compound & space group & system & functional & remark & result \\
\hline
copper(II) tantalate & P4$_2$/mnm & - & r²SCAN & - & enthalpy of formation -2.6 eV per atom \\
Cr$_4$AuGeC$_2$ & P$\bar{6}$m2 & - & HISS & - & computed band-gap energy 0.0 eV \\
In2GaS & Cmcm & -1% biaxial strain in the (010) plane & HSE & doubtful & energy difference ΔE with respect to the unstrained lattice 1.392 meV/atom \\
TiSi$_2$O$_6$ & C2 & - & GW (G0W0 from PBE) & - & computed band-gap energy 7.2 eV \\
Ag-Al compound Ag$_5$Al$_3$ & C2/m & - & GGA-PBEsol & - & atomic volume 16 Å^3/atom \\
ordered Cs$_{0.25}$Rb$_{0.25}$K$_{0.5}$SrBi & I4mm & - & HSE & - & computed band-gap energy 1.1 eV \\
Hf8NiCo3 & P4/mmm & +1.5% biaxial strain in the (001) plane & PBEsol+DMFT & - & largest screened d-shell local moment in the paramagnetic phase 0.592 μ_B; instantaneous d-shell moment (maximum over sites) 1.515 μ_B; effective mass enhancement 1.575 \\
Ga7AlTeSe7 & P3m1 & +1% uniaxial strain along [1-100] & MACE-MPA-0+D3(BJ) (machine-learned potential) & - & atomic volume 25 Å^3/atom \\
NbTa5Mo6 & Immm & +5.4% shear strain between [001] and [010] & HSE12s & - & electronic density of states near the Fermi level (within about 0.4 eV) 0.648 states/eV per atom \\
SbGaBr$_6$ & R$\bar{3}$ & - & MS2 & doubtful: it includes the strain energy of another functional's geometry & enthalpy of formation -0.7 eV per atom \\
PdNi$_3$Si$_2$ (palladium nickel silicide) & P$\bar{6}$m2 & - & optB88-vdW & - & electronic density of states near the Fermi level (within about 0.2 eV) 0.568 states/eV per atom \\
ordered Sn$_{0.1}$Ge$_{0.1}$Si$_{0.8}$ & Imm2 & - & WC & - & enthalpy of formation 0.1 eV per atom \\
Co-Pd compound Co$_3$Pd$_5$ & P4/mmm & biaxially strained by -3% in the (001) plane & PBEsol+SOC & - & magnetic moment per atom 0.9 μ_B/atom \\
ordered Cd$_{0.6}$Zn$_{0.4}$S$_{0.6}$Te$_{0.4}$ & I$\bar{4}$m2 & - & GGA-PBEsol & - & electron effective mass m* 0.08 m₀ \\
W-V-Mn compound W$_3$VMn$_8$ & P3m1 & ε$_{biax}$ = +2.4% in the (0001) plane, all other strains zero & GGA-PBEsol & - & electronic density of states near the Fermi level (within about 0.4 eV) 1.427 states/eV per atom; energy difference ΔE with respect to the unstrained lattice 28.52 meV/atom; average in-plane normal stress (+ tensile, − compressive) 15.31 GPa \\
ordered PbS$_{0.75}$Te$_{0.25}$ & C2/m & +0.75% strain applied along the [100] axis & MS-PBEl & - & computed lowest direct band-gap energy E$_{dir}$ 0.688 eV \\
lithium indate & R$\bar{3}$m & - & SevenNet-l3i5 (machine-learned potential) & - & atomic volume 14 Å^3/atom \\
Rb$_2$CdGeSe$_4$ & I$\bar{4}$ & - & GGA-PBEsol & - & atomic volume 31 Å^3/atom \\
Fe8CoNi & P3m1 & - & EAM (force field) & - & isotropic shear modulus μ (Hill approximation) 30.97 GPa; Young's modulus E in the Hill approximation 85.28 GPa; C$_{11}$ 163.8 GPa; C$_{12}$ 131.6 GPa; C$_{13}$ 54.89 GPa; C$_{33}$ 227.2 GPa \\
Sc-Hf-Ga compound ScHfGa & P4/nmm & - & v2-sregTM & - & electronic density of states near the Fermi level (within about 0.2 eV) 0.800 states/eV per atom \\
MgAuF5 & P-1 & - & GGA-PBEsol & without LO-TO splitting & maximum zone-center phonon frequency (no LO-TO splitting) 617 cm^-1 \\
V2FeGaN & P4/mmm & - & GGA-PBEsol & - & electronic density of states near the Fermi level (within about 0.2 eV) 0.852 states/eV per atom; spin polarization around the Fermi energy -9.59 %; maximum site-projected spin moment 1.476 μ_B \\
ZrSi$_7$C$_3$Ge$_5$ & R3m & - & HSE & - & electronic density of states near the Fermi level (within about 0.4 eV) 0.114 states/eV per atom \\
Ag$_4$WO$_5$ (silver tungsten oxide) & I4/m & biaxially strained by +2% in the (001) plane & r²SCAN & - & a 8.676 Å; cell length c 3.791 Å; density 8.093 g cm⁻³; avg. NN distance r$_{NN}$ 2.079 Å; shortest O–neighbor distance in the first coordination shell 1.895 Å; maximum distance from O to its first-shell neighbors 1.935 Å \\